Computed values

Compound & Space group & System & Functional & Remark & Formation energy [eV per atom] & measured \\
\hline
IrCu & P4/mmm & - & LDA & - & 0.3 & - \\
WNb2CN2 & P-6m2, #187 & - & SevenNet-l3i5 (machine-learned potential) & - & -0.4 & - \\
TiWCo6 & P-6m2 & - & SevenNet-l3i5 (machine-learned potential) & - & -0.2 & - \\
NaSnP & P6_3mc, #186 & - & LDA & - & -0.3 & - \\
Zn4Se3S & P-43m, #215 & - & PBEsol & - & -0.7 & - \\
marcasite-type FeSe2 & Pnnm, #58 & - & PET-OMat-S (machine-learned potential) & - & -0.4 & formation enthalpy = -108.7 kJ/mol (298 K) \\
B4PN3 & P-43m, #215 & - & LDA & - & -0.9 & - \\
ScInN2 & R-3m, #166 & - & PET-OMat-S (machine-learned potential) & - & -0.8 & - \\
VTaCP & P-6m2 & - & SevenNet-0 (machine-learned potential) & - & 0.0 & - \\
TaNbN2 & P-6m2 & 1 + 1 superlattice & r2SCAN & - & -1.3 & - \\
LaIr3B2 & P6/mmm, #191 & - & PBEsol & - & -0.7 & - \\
LaPd & Cmcm, #63 & - & vdW-DF2 & - & -1.0 & formation enthalpy = -150 kJ/mol, or -0.79 eV/atom (298 K, high temperature calorimetry) \\
TiTaMo2 & P4mm, #99 & - & PBEsol & - & -0.1 & - \\
Cs3BrCl2 & P-3m1 & - & PBEsol & - & -2.0 & - \\
Mo2CoNi & Pmmm, #47 & - & PBE & doubtful: it includes the strain energy of another functional's geometry & 0.0 & - \\
LaNiBN & P4/nmm, #129 & - & r2SCAN & - & -1.0 & - \\
Hf2ZrTiN4 & I-4m2, #119 & - & WC & - & -2.2 & - \\
wurtzite ZnTe & - & - & optB86b-vdW & - & -0.4 & ZnTe (zincblende (B3), F-43m): formation enthalpy = -120 kJ/mol, or -0.624 eV/atom (298 K) \\
Zr2HfN3 & P-3m1, #164 & - & PBE & - & -1.8 & - \\
BePd2 & I4/mmm & - & rSCAN & doubtful: it includes the strain energy of another functional's geometry & -0.5 & - \\
HfAlCN & P3m1, #156 & - & PBEsol & - & -0.4 & - \\
Al2NbRu3 & P4/mmm & - & PBEsol & - & -0.6 & - \\
ZrInN2 & P4/mmm, #123 & superlattice with 1/1 periodicity & MACE-MPA-0 (machine-learned potential) & - & -0.6 & - \\
YP6 & Pm-3m, #221 & - & PBEsol & - & 0.9 & - \\